A neutral rhodium vacancy (V_Rh) in NiRhAs (No. 129) (supercell of 24 atoms) was studied in DFT (PBEsol), where its density of electronic states g(E) within roughly 0.4 eV on either side of the Fermi level equals 0.349 states/eV per atom.
Within HSE03, a free-standing 2D crystal of CoCrS2Br2 is found to have a calculated bandgap energy of 1.20 eV.
Heusler Ni2MnSn (Fm-3m) was studied in DFT (PBE), where its density of electronic states g(E) within roughly 0.2 eV on either side of the Fermi level equals 0.613 states/eV per atom, its mean Fermi speed equals 4.599 10⁵ m/s, its spin polarization around the Fermi energy equals -25.26 % and its maximum spin magnetic moment on a single atom equals 3.460 μ_B.
A (001)-oriented surface of WGeSi (No. 63) (11.5 Å thick) was studied in r2SCAN meta-GGA, where its WF equals 4.31 eV.